DFT results

r²SCAN run on LaB2C2 (space group P4/mbm) finished: magnetic moment per atom = 0.0 μB/atom
r²SCAN+rVV10 run on Cu2Pt6Re (space group P-3m1) finished: magnetic moment per atom = 0.0 μB/atom
r²SCAN run on MgCdSn2P4 (space group Pc) finished: magnetic moment per atom = 0.0 μB/atom
r²SCAN+rVV10 run on NbCd2S2 (space group R3m) finished: magnetic moment per atom = 0.0 μB/atom
r²SCAN run on Al5Ni3Mo4B4 (space group Pmmm) finished: magnetic moment per atom = 0.0 μB/atom
r²SCAN+D4 run on ZrAg2Br6 (space group R-3) finished: magnetic moment per atom = 0.0 μB/atom
r²SCAN run on CaNb2B6 (space group P6/mmm) finished: magnetic moment per atom = 0.0 μB/atom
r²SCAN+rVV10 run on GeBrF (space group P2_1/c) finished: magnetic moment per atom = 0.0 μB/atom
r²SCAN+rVV10 run on InBeN (space group P4/nmm) finished: magnetic moment per atom = 0.0 μB/atom
r²SCAN run on PtSrSi (space group F-43m) finished: magnetic moment per atom = 0.0 μB/atom
r²SCAN run on HgHf (space group P4/mmm) finished: magnetic moment per atom = 0.3 μB/atom
r²SCAN run on PtLu2O4 (space group Cmce) finished: magnetic moment per atom = 0.0 μB/atom
r²SCAN+rVV10 run on InTi2B2 (space group P6_3/mmc) finished: magnetic moment per atom = 0.0 μB/atom
r²SCAN run on AuSr (space group Cmcm) finished: magnetic moment per atom = 0.0 μB/atom
r²SCAN+rVV10 run on Sn2Cs2O3 (space group Pmmn) finished: magnetic moment per atom = 0.0 μB/atom
r²SCAN run on Al2Pt2NiCa (space group Cmmm) finished: magnetic moment per atom = 0.0 μB/atom
GGA-PBE run on NaMg2As2H (space group P4mm) finished: magnetic moment per atom = 0.0 μB/atom
r²SCAN run on RuNiNa2As2 (space group Ibam) finished: magnetic moment per atom = 0.0 μB/atom
r²SCAN run on ZnTbAsO (space group P4/nmm) (remark: 4f moments left out) finished: magnetic moment per atom = 0.0 μB/atom
r²SCAN run on In4Pt4Mg (space group R-3m) finished: magnetic moment per atom = 0.0 μB/atom
r²SCAN+rVV10 run on CuSe3Cl (space group C2/m) finished: magnetic moment per atom = 0.0 μB/atom
r²SCAN+rVV10 run on WTlKO4 (space group P2_12_12_1) finished: magnetic moment per atom = 0.0 μB/atom
HSE run on Ba2CaTeO6 (space group Fm-3m) finished: magnetic moment per atom = 0.0 μB/atom
HSE run on TiInSbO6 (space group P4_2nm) finished: magnetic moment per atom = 0.0 μB/atom